When CsPd2O3 in R-3m (temperature: 300, grain: 20, mass of: Cs, mass: 23.0) is calculated with Boltzmann equation in r2SCAN, with Cs's mass set to 23, the Tr(κph)/3 at T = 300 K from the phonon Boltzmann equation at the r2SCAN level, with one atomic species assigned a different mass is 11.62 W/m·K, the largest eigenvalue of κ_lat (r2SCAN, phonon BTE, T = 300 K, one element's mass altered) is 15.85 W/m·K, the lattice thermal conductivity along the least conductive direction at 300 K (BTE, r2SCAN, one element's atomic mass modified) is 3.16 W/m·K, the r2SCAN-BTE phonon thermal conductivity anisotropy factor (highest/lowest direction) at 300 K after changing the atomic mass of one element is 5.02, the isotopically pure average lattice thermal conductivity at 300 K (r2SCAN, BTE, one element's mass changed) is 12.27 W/m·K and the average phonon linewidth-to-frequency ratio at 300 K from the r2SCAN Boltzmann transport equation with the mass of one element modified is 1.08 %.
When LiMg2InTe4 in I-42m (temperature: 300, mass of: Mg, mass: 112.4) is calculated with Boltzmann equation in r2SCAN+rVV10, with Mg's mass set to 112.4, the Tr(κph)/3 at T = 300 K from the phonon Boltzmann equation at the r2SCAN level, with one atomic species assigned a different mass is 4.69 W/m·K, the largest eigenvalue of κ_lat (r2SCAN, phonon BTE, T = 300 K, one element's mass altered) is 5.10 W/m·K, the lattice thermal conductivity along the least conductive direction at 300 K (BTE, r2SCAN, one element's atomic mass modified) is 4.48 W/m·K, the r2SCAN-BTE phonon thermal conductivity anisotropy factor (highest/lowest direction) at 300 K after changing the atomic mass of one element is 1.14, the isotopically pure average lattice thermal conductivity at 300 K (r2SCAN, BTE, one element's mass changed) is 4.79 W/m·K and the average phonon linewidth-to-frequency ratio at 300 K from the r2SCAN Boltzmann transport equation with the mass of one element modified is 1.58 %.
When CaFe2O4-type strontium scandate (temperature: 300, grain: 20, mass of: Sr, mass: 40.1) is calculated with Boltzmann equation in r2SCAN, with Sr's mass set to 40.1, the Tr(κph)/3 at T = 300 K from the phonon Boltzmann equation at the r2SCAN level, with one atomic species assigned a different mass is 8.62 W/m·K, the largest eigenvalue of κ_lat (r2SCAN, phonon BTE, T = 300 K, one element's mass altered) is 12.93 W/m·K, the lattice thermal conductivity along the least conductive direction at 300 K (BTE, r2SCAN, one element's atomic mass modified) is 6.28 W/m·K, the r2SCAN-BTE phonon thermal conductivity anisotropy factor (highest/lowest direction) at 300 K after changing the atomic mass of one element is 2.06, the isotopically pure average lattice thermal conductivity at 300 K (r2SCAN, BTE, one element's mass changed) is 8.65 W/m·K and the average phonon linewidth-to-frequency ratio at 300 K from the r2SCAN Boltzmann transport equation with the mass of one element modified is 1.61 %.
When double perovskite lanthanum magnesium titanate (temperature: 300, mass of: La, mass: 300.0) is calculated with Boltzmann equation in r2SCAN, with La's mass set to 300, the Tr(κph)/3 at T = 300 K from the phonon Boltzmann equation at the r2SCAN level, with one atomic species assigned a different mass is 4.24 W/m·K, the largest eigenvalue of κ_lat (r2SCAN, phonon BTE, T = 300 K, one element's mass altered) is 4.83 W/m·K, the lattice thermal conductivity along the least conductive direction at 300 K (BTE, r2SCAN, one element's atomic mass modified) is 3.73 W/m·K, the r2SCAN-BTE phonon thermal conductivity anisotropy factor (highest/lowest direction) at 300 K after changing the atomic mass of one element is 1.30, the isotopically pure average lattice thermal conductivity at 300 K (r2SCAN, BTE, one element's mass changed) is 4.26 W/m·K and the average phonon linewidth-to-frequency ratio at 300 K from the r2SCAN Boltzmann transport equation with the mass of one element modified is 2.54 %.
When the europium iridium indium germanide EuIr4In2Ge4 in I-42m (temperature: 300, mass of: Eu, mass: 24.0) is calculated with Boltzmann equation in r2SCAN, with Eu's mass set to 24 (remark: without scattering by electrons or spins), the Tr(κph)/3 at T = 300 K from the phonon Boltzmann equation at the r2SCAN level, with one atomic species assigned a different mass is 4.05 W/m·K, the largest eigenvalue of κ_lat (r2SCAN, phonon BTE, T = 300 K, one element's mass altered) is 4.60 W/m·K, the lattice thermal conductivity along the least conductive direction at 300 K (BTE, r2SCAN, one element's atomic mass modified) is 3.78 W/m·K, the r2SCAN-BTE phonon thermal conductivity anisotropy factor (highest/lowest direction) at 300 K after changing the atomic mass of one element is 1.22, the isotopically pure average lattice thermal conductivity at 300 K (r2SCAN, BTE, one element's mass changed) is 4.07 W/m·K and the lattice thermal conductivity along the a axis at 300 K from the Boltzmann transport equation in r2SCAN with the atomic mass of one element changed is 3.78 W/m·K.
When Nd2GeBr2 in P-3m1 (temperature: 300, mass of: Br, mass: 287.6) is calculated with Boltzmann equation in r2SCAN+rVV10, with Br's mass set to 287.6, the Tr(κph)/3 at T = 300 K from the phonon Boltzmann equation at the r2SCAN level, with one atomic species assigned a different mass is 2.34 W/m·K, the largest eigenvalue of κ_lat (r2SCAN, phonon BTE, T = 300 K, one element's mass altered) is 3.26 W/m·K, the lattice thermal conductivity along the least conductive direction at 300 K (BTE, r2SCAN, one element's atomic mass modified) is 0.50 W/m·K, the r2SCAN-BTE phonon thermal conductivity anisotropy factor (highest/lowest direction) at 300 K after changing the atomic mass of one element is 6.52, the isotopically pure average lattice thermal conductivity at 300 K (r2SCAN, BTE, one element's mass changed) is 2.38 W/m·K and the average phonon linewidth-to-frequency ratio at 300 K from the r2SCAN Boltzmann transport equation with the mass of one element modified is 2.45 %.
When ordered Mg0.5Zn0.5Se in P-4m2 (temperature: 300, mass of: Mg, mass: 65.4) is calculated with Boltzmann equation in r2SCAN+rVV10, with Mg's mass set to 65.4, the Tr(κph)/3 at T = 300 K from the phonon Boltzmann equation at the r2SCAN level, with one atomic species assigned a different mass is 14.32 W/m·K, the largest eigenvalue of κ_lat (r2SCAN, phonon BTE, T = 300 K, one element's mass altered) is 14.84 W/m·K, the lattice thermal conductivity along the least conductive direction at 300 K (BTE, r2SCAN, one element's atomic mass modified) is 13.29 W/m·K, the r2SCAN-BTE phonon thermal conductivity anisotropy factor (highest/lowest direction) at 300 K after changing the atomic mass of one element is 1.12, the isotopically pure average lattice thermal conductivity at 300 K (r2SCAN, BTE, one element's mass changed) is 15.03 W/m·K and the average phonon linewidth-to-frequency ratio at 300 K from the r2SCAN Boltzmann transport equation with the mass of one element modified is 0.97 %.
We ran Boltzmann equation in r2SCAN+rVV10, with Cd's mass set to 200.6 on ordered Cd0.75Zn0.25Te in I-42m (temperature: 300, mass of: Cd, mass: 200.6) and found that its Tr(κph)/3 at T = 300 K from the phonon Boltzmann equation at the r2SCAN level, with one atomic species assigned a different mass is 3.35 W/m·K, its largest eigenvalue of κ_lat (r2SCAN, phonon BTE, T = 300 K, one element's mass altered) is 3.47 W/m·K, its lattice thermal conductivity along the least conductive direction at 300 K (BTE, r2SCAN, one element's atomic mass modified) is 3.11 W/m·K, its r2SCAN-BTE phonon thermal conductivity anisotropy factor (highest/lowest direction) at 300 K after changing the atomic mass of one element is 1.12, its isotopically pure average lattice thermal conductivity at 300 K (r2SCAN, BTE, one element's mass changed) is 3.38 W/m·K and its average phonon linewidth-to-frequency ratio at 300 K from the r2SCAN Boltzmann transport equation with the mass of one element modified is 2.54 %.
When Cu2BeSiTe4 in I-4 (temperature: 300, mass of: Cu, mass: 107.9) is calculated with Boltzmann equation in r2SCAN+rVV10, with Cu's mass set to 107.9, the Tr(κph)/3 at T = 300 K from the phonon Boltzmann equation at the r2SCAN level, with one atomic species assigned a different mass is 7.57 W/m·K, the largest eigenvalue of κ_lat (r2SCAN, phonon BTE, T = 300 K, one element's mass altered) is 7.65 W/m·K, the lattice thermal conductivity along the least conductive direction at 300 K (BTE, r2SCAN, one element's atomic mass modified) is 7.41 W/m·K, the r2SCAN-BTE phonon thermal conductivity anisotropy factor (highest/lowest direction) at 300 K after changing the atomic mass of one element is 1.03, the isotopically pure average lattice thermal conductivity at 300 K (r2SCAN, BTE, one element's mass changed) is 7.73 W/m·K and the average phonon linewidth-to-frequency ratio at 300 K from the r2SCAN Boltzmann transport equation with the mass of one element modified is 0.90 %.
When chalcopyrite copper aluminium ditelluride (temperature: 300, grain: 20, mass of: Al, mass: 69.7) is calculated with Boltzmann equation in r2SCAN, with Al's mass set to 69.7, the Tr(κph)/3 at T = 300 K from the phonon Boltzmann equation at the r2SCAN level, with one atomic species assigned a different mass is 10.99 W/m·K, the largest eigenvalue of κ_lat (r2SCAN, phonon BTE, T = 300 K, one element's mass altered) is 11.08 W/m·K, the lattice thermal conductivity along the least conductive direction at 300 K (BTE, r2SCAN, one element's atomic mass modified) is 10.94 W/m·K, the r2SCAN-BTE phonon thermal conductivity anisotropy factor (highest/lowest direction) at 300 K after changing the atomic mass of one element is 1.01, the isotopically pure average lattice thermal conductivity at 300 K (r2SCAN, BTE, one element's mass changed) is 11.17 W/m·K and the average phonon linewidth-to-frequency ratio at 300 K from the r2SCAN Boltzmann transport equation with the mass of one element modified is 1.05 %.
We ran Boltzmann equation in r2SCAN, with In's mass set to 27 on CuAu-I In0.5Al0.5As (temperature: 300, mass of: In, mass: 27.0) and found that its Tr(κph)/3 at T = 300 K from the phonon Boltzmann equation at the r2SCAN level, with one atomic species assigned a different mass is 47.50 W/m·K, its largest eigenvalue of κ_lat (r2SCAN, phonon BTE, T = 300 K, one element's mass altered) is 49.26 W/m·K, its lattice thermal conductivity along the least conductive direction at 300 K (BTE, r2SCAN, one element's atomic mass modified) is 43.98 W/m·K, its r2SCAN-BTE phonon thermal conductivity anisotropy factor (highest/lowest direction) at 300 K after changing the atomic mass of one element is 1.12, its isotopically pure average lattice thermal conductivity at 300 K (r2SCAN, BTE, one element's mass changed) is 47.52 W/m·K and its average phonon linewidth-to-frequency ratio at 300 K from the r2SCAN Boltzmann transport equation with the mass of one element modified is 0.35 %.
We ran Boltzmann equation in r2SCAN, with Mg's mass set to 65.4 on corundum-type Mg4Ta2O9 (temperature: 300, mass of: Mg, mass: 65.4) and found that its Tr(κph)/3 at T = 300 K from the phonon Boltzmann equation at the r2SCAN level, with one atomic species assigned a different mass is 7.57 W/m·K, its largest eigenvalue of κ_lat (r2SCAN, phonon BTE, T = 300 K, one element's mass altered) is 8.25 W/m·K, its lattice thermal conductivity along the least conductive direction at 300 K (BTE, r2SCAN, one element's atomic mass modified) is 7.23 W/m·K, its r2SCAN-BTE phonon thermal conductivity anisotropy factor (highest/lowest direction) at 300 K after changing the atomic mass of one element is 1.14, its isotopically pure average lattice thermal conductivity at 300 K (r2SCAN, BTE, one element's mass changed) is 7.69 W/m·K and its average phonon linewidth-to-frequency ratio at 300 K from the r2SCAN Boltzmann transport equation with the mass of one element modified is 2.13 %.